[LC-ωPBE-D3(BJ)/SMD//B3LYP-D4] the aqueous cleavage of the Si-Si bond of Si(SiH3)(OH)2-SiH3 (a cluster model of silicon) by F⁻, 4 further explicit waters, etchant at 1 mol/L, associative path (remark: this method missed its lab check): ΔGRC relative to isolated reactants (T = 25 °C) = 11.6 kJ/mol, Gibbs energy of activation Δ‡G for TS1 measured from the isolated reactants (formation of the Si-F bond, 25 °C) = 46.1 kJ/mol, ΔG(INT1, adduct) at 25 °C relative to separated reactants = 29.9 kJ/mol, ΔG‡ of TS2 (Si–Si scission, 25 °C) measured from the separated reactants = 58.8 kJ/mol, free energy of intermediate 2, with the bond cleaved and a new group on the centre, relative to the isolated reactants at 25 °C = 42.5 kJ/mol, ΔG of the product complex vs. separated reactants (25 °C) = -70.8 kJ/mol
[ωB97M-V/C-PCM//B3LYP-D4] gallium silicate model compound SiF3-OGa(OH)2(H2O) undergoing Si–O cleavage by H3PO4 in aqueous medium, 3 further explicit waters, etchant at 1 mol/L, associative path (remark: this method missed its lab check; includes the metal's uptake of water; the metal may hold too few waters; forms with a further bridge, which can be much lower, were left out): ΔGRC relative to isolated reactants (T = 25 °C) = -30.9 kJ/mol, Gibbs energy of activation Δ‡G for TS1 measured from the isolated reactants (formation of the Si-O bond, 25 °C) = 8.5 kJ/mol, ΔG(INT1, adduct) at 25 °C relative to separated reactants = -17.5 kJ/mol, free energy of the second transition state (2 hydrogen transfers) with respect to the isolated reactants at 25 °C = 16.9 kJ/mol, ΔG(IM2) relative to isolated reactants (adduct, T = 25 °C) = -7.4 kJ/mol, relative Gibbs energy of the third transition state (Si-O bond formation, 25 °C, separated reactants = 0) = 7.5 kJ/mol
[r2SCAN-D4/SMD//B3LYP-D4] the aqueous cleavage of the Nb-N bond of NbO(OH)2-NHNbO(OH)2 (a cluster model of the oxidised surface of a nitride of Nb) by acid hydrolysis with H3O⁺, 3 further explicit waters, etchant at 1 mol/L, hydrolysis (remark: this method missed its lab check; includes the metal's uptake of water; the metal may hold too few waters; forms with a further bridge, which can be much lower, were left out): ΔGRC relative to isolated reactants (T = 25 °C) = -69.9 kJ/mol, ΔGTS relative to the free reactants for Nb–N bond scission at 25 °C = -44.8 kJ/mol, ΔG of the product complex vs. separated reactants (25 °C) = -122.1 kJ/mol
[ωB97M-V/C-PCM//B3LYP-D4] water attack on the SiF2-NH Si-N bond of the cyclic silicon nitride cluster SiF2NH(SiH2NH)3 in aqueous solution, 3 further explicit waters, in pure water, associative path (remark: this method missed its lab check): ΔGRC relative to isolated reactants (T = 25 °C) = 25.8 kJ/mol, Gibbs energy of activation Δ‡G for TS1 measured from the isolated reactants (formation of the Si-O bond, 25 °C) = 44.4 kJ/mol, ΔG(INT1, adduct) at 25 °C relative to separated reactants = 27.9 kJ/mol, TS2 free energy referenced to the free reactants (H-transfer step, T = 25 °C) = 45.7 kJ/mol, ΔG(IM2) relative to isolated reactants (adduct, T = 25 °C) = 26.5 kJ/mol, G_rel of the 3rd TS (H transfer, T = 25 °C, zero at separated reactants) = 39.7 kJ/mol
[LC-ωPBE-D3(BJ)/SMD//B3LYP-D4] Si–Si bond cleavage in the silicon cluster model SiH2(OH)-SiH3 by HF2⁻ in the presence of NH4⁺ in aqueous solution, 3 further explicit waters, etchant at 1 mol/L, its parts already together, associative path (remark: this method missed its lab check): ΔGRC relative to isolated reactants (T = 25 °C) = 20.7 kJ/mol, ΔG(INT1, adduct) at 25 °C relative to separated reactants = 15.8 kJ/mol, G_rel(TS2) at 25 °C (Si–F bond making, isolated reactants = 0) = 70.3 kJ/mol, ΔG(IM2) relative to isolated reactants (adduct, T = 25 °C) = 56.1 kJ/mol, relative Gibbs energy of transition state 3 (separated reactants = 0), Si–Si bond cleavage, 25 °C = 90.4 kJ/mol, Gibbs free energy change ΔG from the free reactants to the 3rd intermediate (bond broken, central atom bearing a new group) at 25 °C = 66.5 kJ/mol
[PBE0-D3(BJ)/SMD//B3LYP-D4] the aqueous cleavage of the Si-Si bond of Si(OH)3-SiH(SiH3)2 (a cluster model of silicon) by OH⁻, 3 further explicit waters, etchant at 1 mol/L, associative path (remark: this method missed its lab check): ΔGRC relative to isolated reactants (T = 25 °C) = -20.5 kJ/mol, G(TS1) − G(separated reactants) for Si–O bond formation with H transfer at 25 °C = 40.0 kJ/mol, ΔG(INT1, adduct) at 25 °C relative to separated reactants = 14.4 kJ/mol, free energy of intermediate 2, with the bond cleaved and a new group on the centre, relative to the isolated reactants at 25 °C = -38.8 kJ/mol, G_rel of the 3rd TS (H transfer, T = 25 °C, zero at separated reactants) = -28.5 kJ/mol, ΔG of the product complex vs. separated reactants (25 °C) = -89.9 kJ/mol
[ωB97M-V/C-PCM//B3LYP-D4] aqueous cleavage of the Si-C bond of SiF3-CH2SiH3 (a cluster model of SiC or SiCO) by OH⁻ with N(CH3)4⁺, 3 further explicit waters, etchant at 1 mol/L, its parts already together, associative path (remark: this method missed its lab check): ΔGRC relative to isolated reactants (T = 25 °C) = 26.4 kJ/mol, ΔG(separated reactants → intermediate adduct) at 25 °C = -69.1 kJ/mol, ΔG of TS2 relative to the separated reactants (Si–O formation, Si–C cleavage and H transfer, 25 °C) = 66.8 kJ/mol, ΔG of the product complex vs. separated reactants (25 °C) = -158.9 kJ/mol
[LC-ωPBE-D3(BJ)/SMD//B3LYP-D4] water attack on cluster-modeled SiO2 (Si(OSiH3)(OH)2-OSiH3) with Si-O bond rupture in aqueous solution, 6 further explicit waters, in pure water, associative path (remark: this method missed its lab check): ΔGRC relative to isolated reactants (T = 25 °C) = 11.9 kJ/mol, ΔG(INT1, adduct) at 25 °C relative to separated reactants = 72.1 kJ/mol, TS2 free energy referenced to the free reactants (H-transfer step, T = 25 °C) = 74.3 kJ/mol, ΔG(IM2) relative to isolated reactants (adduct, T = 25 °C) = 68.1 kJ/mol, ΔG of the product complex vs. separated reactants (25 °C) = 25.2 kJ/mol
[LC-ωPBE-D3(BJ)/SMD//B3LYP-D4] aqueous GeH2(SiH3)-SiH3 + HF2⁻ reaction (Ge–Si cleavage, SiGe cluster model), 2 further explicit waters, etchant at 1 mol/L, direct path with no adduct (remark: this method missed its lab check): ΔGRC relative to isolated reactants (T = 25 °C) = 27.0 kJ/mol, activation free energy with respect to the isolated reactants at 25 °C (Ge–Si scission with Ge–F formation and H transfer) = 168.5 kJ/mol, ΔG of the product complex vs. separated reactants (25 °C) = 24.7 kJ/mol
[ωB97M-V/C-PCM//B3LYP-D4] the aqueous oxidation of the Si-Si bond of Si(OH)3-Si(SiH3)3 (a cluster model of silicon) by peracetic acid, 3 further explicit waters, etchant at 1 mol/L, multistep oxidation (remark: this method missed its lab check): ΔGRC relative to isolated reactants (T = 25 °C) = 25.1 kJ/mol, G(TS1) − G(separated reactants) for Si–O bond formation with H transfer at 25 °C = 80.2 kJ/mol, ΔG(INT1, adduct) at 25 °C relative to separated reactants = 66.4 kJ/mol, ΔG(IM2) relative to isolated reactants (adduct, T = 25 °C) = 50.1 kJ/mol, TS3 Gibbs energy relative to the separated reactants at 25 °C (Si-O formation, Si-Si rupture, O-O rupture, H transfer) = 71.6 kJ/mol, ΔG of the product complex vs. separated reactants (25 °C) = -498.6 kJ/mol
[PBE0-D3(BJ)/SMD//B3LYP-D4] aqueous cleavage of the Si-O bond of SiF-O at a corner of the cube Si8O12, whose other corners bear H (a cluster model of SiO2) by HF2⁻, 3 further explicit waters, etchant at 1 mol/L, associative path (remark: this method missed its lab check): ΔGRC relative to isolated reactants (T = 25 °C) = 33.2 kJ/mol, Gibbs energy of activation Δ‡G for TS1 measured from the isolated reactants (formation of the Si-F bond, 25 °C) = 52.1 kJ/mol, ΔG(INT1, adduct) at 25 °C relative to separated reactants = 34.7 kJ/mol, G_rel of the second TS (H transfer and Si–F bond formation, 25 °C, zero at the isolated reactants) = 58.6 kJ/mol, ΔG(IM2) relative to isolated reactants (adduct, T = 25 °C) = 47.7 kJ/mol, G(INT3, adduct) − G(separated reactants) at 25 °C = 36.0 kJ/mol
[ωB97M-V/C-PCM//B3LYP-D4] splitting of Si(CH3)(OH)2–OSiH3 (a cluster mimicking low-k organosilica) at the Si–O bond by H3PO4 under aqueous conditions, 1 further explicit water, etchant at 1 mol/L, associative path (remark: this method missed its lab check): ΔGRC relative to isolated reactants (T = 25 °C) = 16.7 kJ/mol, G(TS1) − G(separated reactants) for Si–O bond formation with H transfer at 25 °C = 97.4 kJ/mol, ΔG(separated reactants → intermediate adduct) at 25 °C = 59.7 kJ/mol, G_rel(TS2) at 25 °C (Si–O bond rupture, isolated reactants = 0) = 62.8 kJ/mol, ΔG of the product complex vs. separated reactants (25 °C) = 18.0 kJ/mol
[ωB97M-V/SMD//B3LYP-D4] the aqueous cleavage of the Si-O bond of Si(CF3)(OH)2-OSiH3 (a cluster model of a low-k film or a silane's monolayer) by water (helped by H3PO4), 3 further explicit waters, etchant at 1 mol/L, associative path (remark: this method missed its lab check): ΔGRC relative to isolated reactants (T = 25 °C) = 13.8 kJ/mol, Gibbs energy of activation Δ‡G for TS1 measured from the isolated reactants (formation of the Si-O bond, 25 °C) = 39.1 kJ/mol, ΔG(INT1, adduct) at 25 °C relative to separated reactants = 38.4 kJ/mol, free energy of the second transition state (2 hydrogen transfers) with respect to the isolated reactants at 25 °C = 54.1 kJ/mol, ΔG(IM2) relative to isolated reactants (adduct, T = 25 °C) = 42.6 kJ/mol, G_rel of the 3rd TS (H transfer, T = 25 °C, zero at separated reactants) = 53.5 kJ/mol
[ωB97M-V/SMD//B3LYP-D4] Ge–O bond-breaking reaction in acid hydrolysis of SiGe oxide with H3O⁺(aq), modeled by the Ge(OH)3-OSiH3 cluster, 4 further explicit waters, etchant at 1 mol/L, associative path (remark: this method missed its lab check; probably too high, as the hydronium must stay beside the bond): ΔGRC relative to isolated reactants (T = 25 °C) = 24.4 kJ/mol, Gibbs energy of activation Δ‡G for TS1 measured from the isolated reactants (formation of the Ge-O bond, 25 °C) = 41.4 kJ/mol, ΔG(INT1, adduct) at 25 °C relative to separated reactants = 40.8 kJ/mol, TS2 free energy referenced to the free reactants (H-transfer step, T = 25 °C) = 49.7 kJ/mol, ΔG(IM2) relative to isolated reactants (adduct, T = 25 °C) = 45.7 kJ/mol, G(INT3, adduct) − G(separated reactants) at 25 °C = 52.9 kJ/mol
[LC-ωPBE-D3(BJ)/SMD//B3LYP-D4] Si-Si bond cleavage in Si(SiH3)F2-SiH3 (a cluster model of silicon) by OH⁻ in aqueous solution, 2 further explicit waters, etchant at 1 mol/L, associative path (remark: this method missed its lab check): ΔGRC relative to isolated reactants (T = 25 °C) = 38.2 kJ/mol, ΔG(INT1, adduct) at 25 °C relative to separated reactants = -64.2 kJ/mol, ΔG‡ of TS2 (Si–Si scission, 25 °C) measured from the separated reactants = -9.7 kJ/mol, free energy of intermediate 2, with the bond cleaved and a new group on the centre, relative to the isolated reactants at 25 °C = -20.6 kJ/mol, G_rel of the 3rd TS (H transfer, T = 25 °C, zero at separated reactants) = -20.7 kJ/mol, ΔG of the product complex vs. separated reactants (25 °C) = -168.3 kJ/mol
[ωB97M-V/C-PCM//B3LYP-D4] water attack on cluster-modeled CdTe (Cd(OH)(H2O)2-TeH) with Cd-Te bond rupture in aqueous solution, 3 further explicit waters, in pure water, hydrolysis (remark: this method missed its lab check; a structure keeps a stray imaginary mode; includes the metal's uptake of water; the metal may hold too few waters): ΔGRC relative to isolated reactants (T = 25 °C) = -20.4 kJ/mol, ΔGTS relative to the free reactants for Cd–Te bond scission at 25 °C = 48.4 kJ/mol, ΔG of the product complex vs. separated reactants (25 °C) = 42.5 kJ/mol
[PBE0-D3(BJ)/SMD//B3LYP-D4] HF-assisted peracetic acid oxidation of the Si–H bond in Si(SiH3)(OH)2-H in water (Si cluster model), 3 further explicit waters, etchant at 1 mol/L, its parts already together, multistep oxidation (remark: this method missed its lab check): ΔGRC relative to isolated reactants (T = 25 °C) = 7.7 kJ/mol, relative Gibbs free energy of TS1 (Si-O bond forming and 3 H transfers, 25 °C, separated reactants set to zero) = 56.1 kJ/mol, ΔG(separated reactants → intermediate adduct) at 25 °C = 44.9 kJ/mol, relative free energy of the second TS (reference: separated reactants), H–O bond forming as the Si–H and O–O bonds break, with 4 H transfers, 25 °C = 81.3 kJ/mol, ΔG of the product complex vs. separated reactants (25 °C) = -459.3 kJ/mol
[LC-ωPBE-D3(BJ)/SMD//B3LYP-D4] aqueous cleavage of the Si-C bond of Si(OH)2F-CH2SiH3 (a cluster model of SiC or SiCO) by water (helped by NH3), 3 further explicit waters, etchant at 1 mol/L, associative path (remark: this method missed its lab check): ΔGRC relative to isolated reactants (T = 25 °C) = 11.8 kJ/mol, G(TS1) − G(separated reactants) for Si–O bond formation with H transfer at 25 °C = 47.9 kJ/mol, ΔG(separated reactants → intermediate adduct) at 25 °C = 28.7 kJ/mol, ΔG_TS2 relative to the free reactants (Si-C breaking with H transfer, T = 25 °C) = 137.2 kJ/mol, ΔG of the product complex vs. separated reactants (25 °C) = -69.7 kJ/mol
[PBE0-D3(BJ)/SMD//B3LYP-D4] aqueous Sn(OH)2F-OSn(OH)3 + OH⁻ reaction (Sn–O cleavage, SnO2 cluster model), 3 further explicit waters, etchant at 1 mol/L, hydrolysis (remark: this method missed its lab check; includes the metal's uptake of water; the metal may hold too few waters; forms with a further bridge, which can be much lower, were left out): ΔGRC relative to isolated reactants (T = 25 °C) = -152.3 kJ/mol, ΔGTS relative to the free reactants for Sn–O bond scission at 25 °C = -109.4 kJ/mol
[ωB97M-V/C-PCM//B3LYP-D4] breaking of the Si–N bond by an aqueous H2F3⁻ ion in a Si(OSiH3)3-NHSiH3 cluster representing silicon oxynitride, 3 further explicit waters, etchant at 1 mol/L, associative path (remark: this method missed its lab check): ΔGRC relative to isolated reactants (T = 25 °C) = 33.1 kJ/mol, relative Gibbs free energy of TS1 (Si-F bond forming and 2 H transfers, 25 °C, separated reactants set to zero) = 63.2 kJ/mol, ΔG(INT1, adduct) at 25 °C relative to separated reactants = 38.7 kJ/mol, TS2 free energy referenced to the free reactants (H-transfer step, T = 25 °C) = 61.2 kJ/mol, ΔG(IM2) relative to isolated reactants (adduct, T = 25 °C) = 13.6 kJ/mol, TS3 free energy vs. free reactants (Si-N bond rupture, 25 °C) = 25.8 kJ/mol
[ωB97M-V/SMD//B3LYP-D4] aqueous cleavage of the Si-Sb bond of SiH2(OH)-SbH2 (a cluster model of antimony-doped silicon) by HF2⁻ with NH4⁺, 3 further explicit waters, etchant at 1 mol/L, its parts already together, associative path (remark: this method missed its lab check): ΔGRC relative to isolated reactants (T = 25 °C) = 25.6 kJ/mol, Gibbs energy of activation Δ‡G for TS1 measured from the isolated reactants (formation of the Si-F bond, 25 °C) = 48.7 kJ/mol, ΔG(INT1, adduct) at 25 °C relative to separated reactants = 36.1 kJ/mol, G_rel(TS2) at 25 °C (Si–Sb bond rupture, isolated reactants = 0) = 36.8 kJ/mol, free energy of intermediate 2, with the bond cleaved and a new group on the centre, relative to the isolated reactants at 25 °C = 26.6 kJ/mol, ΔG of the product complex vs. separated reactants (25 °C) = -80.4 kJ/mol
[ωB97M-V/C-PCM//B3LYP-D4] the aqueous cleavage of the Si-O bond of Si(OH)F2-OH by two HF, 3 further explicit waters, etchant at 1 mol/L, its parts already together, associative path (remark: this method missed its lab check): ΔGRC relative to isolated reactants (T = 25 °C) = 20.9 kJ/mol, relative Gibbs free energy of TS1 (Si-F bond forming and 2 H transfers, 25 °C, separated reactants set to zero) = 51.8 kJ/mol, ΔG(INT1, adduct) at 25 °C relative to separated reactants = 19.5 kJ/mol, ΔG(IM2) relative to isolated reactants (adduct, T = 25 °C) = 13.5 kJ/mol, TS3 free energy vs. free reactants (Si-O bond rupture, 25 °C) = 34.4 kJ/mol, ΔG of the product complex vs. separated reactants (25 °C) = -5.7 kJ/mol
[LC-ωPBE-D3(BJ)/SMD//B3LYP-D4] cleavage of the Si–Sn bond by aqueous F⁻ in the SiH2(OH)-SnH3 cluster model of SiGeSn, 3 further explicit waters, etchant at 1 mol/L, associative path (remark: this method missed its lab check): ΔGRC relative to isolated reactants (T = 25 °C) = 24.9 kJ/mol, ΔG(INT1, adduct) at 25 °C relative to separated reactants = 36.4 kJ/mol, free energy of intermediate 2, with the bond cleaved and a new group on the centre, relative to the isolated reactants at 25 °C = 16.5 kJ/mol, G_rel of the 3rd TS (H transfer, T = 25 °C, zero at separated reactants) = 35.0 kJ/mol, ΔG of the product complex vs. separated reactants (25 °C) = -37.3 kJ/mol
[ωB97M-V/SMD//B3LYP-D4] the aqueous cleavage of the In-N bond of InCl2(H2O)-NHIn(OH)2(H2O) (a cluster model of InN) by water, 3 further explicit waters, in pure water, hydrolysis (remark: this method missed its lab check; includes the metal's uptake of water; the metal may hold too few waters; forms with a further bridge, which can be much lower, were left out): ΔGRC relative to isolated reactants (T = 25 °C) = -30.2 kJ/mol, Gibbs energy of the transition state relative to the separated reactants (In-N breaks and 2 H transfers, 25 °C) = 29.7 kJ/mol, ΔG of the product complex vs. separated reactants (25 °C) = -50.3 kJ/mol